At the PBE+D3 level, In₂GaP₃ (space group P3m1) shows a cell volume per atom of 24.3 A^3/atom.